* CuAu-ordered In₀.₅Ga₀.₅Sb: QSGW calculated band gap 0.51 eV; vs observed: In0.5Ga0.5Sb (alloy, F-43m): band gap 0.34 eV
* orthorhombic NiIn₈Ga₇Sb₁₆ (#42): hybrid DFT (HSE06) calculated band gap 0.00 eV
* cubic zinc sulfate (#216): hybrid DFT (HSE06) calculated band gap 6.46 eV
* triclinic Cs₂PbO₂ (#2): hybrid DFT (HSE06) calculated band gap 2.70 eV
* BaGa2I6 (P42/m): hybrid DFT (HSE06) calculated band gap 3.34 eV
* orthorhombic Pd₄SiSb (#62): hybrid DFT (HSE06) calculated band gap 0.00 eV
* rhombohedral ZnGaPS (#160): G0W0 with spin-orbit coupling calculated band gap 2.99 eV
* CaIrGe2 (Immm): DFT (r2SCAN) calculated band gap 0.00 eV